DFT results

- α-quartz SiO2(10-10) with 7.6 × 10¹⁴ vicinal silanols cm⁻², etch step (*O)SiF3 + H2O(g) → *OH + SiF3(OH)(g) (H2O breaking the last Si-O back bond; once the site has reacted with 2 HF), 1.31 nm² cell: r2SCAN+rVV10 zero-point correction to the activation barrier (from the adsorbed state) -0.10 eV, zero-point correction to the transition-state energy (relative to the separated reactants) 0.02 eV, zero-point correction to the adsorption energy before reaction 0.11 eV, zero-point correction to the reaction energy (from the separated reactants to the separated products) 0.04 eV
- β-Si3N4(0001) with a mixed termination of 6.0 OH nm⁻² and 6.0 NH nm⁻², etch step (*N)SiF3 + HF(g) + H2O(g) → *NH + H2O(g) + SiF4(g) (HF breaking the last Si-N back bond, with H2O as the proton's relay; once the site has reacted with 2 HF), 1.50 nm² cell: r2SCAN+rVV10 (remark: the adsorbed state has already changed a bond; the reference surface relaxed to a lower form; the surface is metastable, as it has a lower form) zero-point correction to the activation barrier (from the adsorbed state) -0.14 eV, zero-point correction to the co-adsorption energy of both molecules before reaction 0.18 eV